When C3H12AlN in R3m (+1.2% biaxial strain in the (11-20) plane) is calculated with DD-r2SCANH, the calculated smallest valence-to-conduction band gap at the same k-point is 9.094 eV.